According to r2SCAN+rVV10, a C atom (bonded to 2 H, O and C; one of 3 alike) of intact adsorbed (3-aminopropyl)triethoxysilane on amorphous Al2O3 with 7.2 OH per nm² (coverage 0.45 per nm²) (remark: one small patch, and a learned potential made the glass; the surface is metastable, as it has a lower form) has a d_C-H of 1.09 Å, a d_C-O of 1.45 Å, a C–C bond length of 1.51 Å and a height relative to the topmost heavy atom of the surface before adsorption of 2.2 Å.
According to r2SCAN+rVV10, a C atom (in C2H6GaO; bonded to 3 H and C) of the adsorbed product of the step O-GaEt2* + H2O → O-GaEt(OH)* + C2H6 (earlier: GaEt3 binds at O-H and loses Et as C2H6) on hydroxylated bixbyite In2O3(111) surface with 3.4 bridging OH groups per nm² (adsorbate coverage of 0.56 per nm²) (remark: the product may have lower forms) has a d_C-H of 1.09 Å, a C–C bond length of 1.53 Å and a height relative to the topmost heavy atom of the surface before adsorption of 2.7 Å.
According to r2SCAN+rVV10, a C atom (in CH3Al; bonded to 3 H and Al) of the adsorbed product of the step AlMe2* → AlMe* + Me* (earlier: AlMe3 monomer dissociates at its bond to Me) on clean Ge(100)-p(2×2) with buckled dimers (adsorbate coverage of 0.78 per nm²) (remark: the product may have lower forms) has a d_C-H of 1.09 Å, a d_C-Al of 1.95 Å and a height relative to the topmost heavy atom of the surface before adsorption of 1.8 Å.
At the r2SCAN+rVV10 level, a C atom (in C13H17HfO; bonded to 3 H and C; one of 2 alike) of reacted Hf(MeCp)2Me(OMe) (split into C13H17ClHfO (with Cl from the slab, with no bond to the surface) and CH3 (on Si)) on Si(100)-(2×1) with two Cl atoms per dimer, one at each end (adsorbate coverage of 0.42 per nm²) (remark: other products may be lower) shows a d_C-H of 1.09 Å, a C–C bond length of 1.49 Å and a height relative to the topmost heavy atom of the surface before adsorption of 4.7 Å.
According to r2SCAN+rVV10, a surface C atom (bonded to H and 3 Si; level with the adsorbate-free surface's top heavy atom) beside reacted H2S (split into SH (on Si) and H (on C)) on 4H-SiC (11-20), clean (adsorbate coverage of 0.93 per nm²) (remark: other products may be lower) has a d_C-H of 1.10 Å, a shortest C–Si bond length of 1.83 Å and a maximum bond distance r_max(C–Si) of 1.91 Å.
At the r2SCAN+rVV10 level, a C atom (in a molecule with no bond to the surface; bonded to 3 H and In; one of 3 alike) of intact adsorbed InMe3 on (0001) surface of ruthenium with every fcc hollow occupied by one hydrogen atom (adsorbate coverage of 0.99 per nm²) shows a d_C-H of 1.09 Å, a d_C-In of 2.18 Å and a height relative to the topmost heavy atom of the surface before adsorption of 3.7 Å.
At the r2SCAN+rVV10 level, a C atom (in C2H5; bonded to 2 H and C, and to Si of the surface) of reacted ZnEt2 (split into C2H5Zn (on Ge) and C2H5 (on Si)) on Si0.5Ge0.5(100)-p(2×2) (clean, asymmetric-dimer model) (adsorbate coverage of 0.82 per nm²) (remark: one random arrangement of the alloy; other products may be lower) shows a d_C-H of 1.10 Å, a C–C bond length of 1.53 Å, a C–Si(surf) bond length of 1.89 Å and a height relative to the topmost heavy atom of the surface before adsorption of 1.4 Å.
According to r2SCAN+rVV10, a C atom (in CH3O; bonded to 3 H and O) of reacted MeOH (split into CH3O (on Ti) and H (on Ti)) on bare Ti(0001) slab (adsorbate coverage of 0.84 per nm²) (remark: other products may be lower) has a d_C-H of 1.09 Å, a d_C-O of 1.44 Å and a height relative to the topmost heavy atom of the surface before adsorption of 2.8 Å.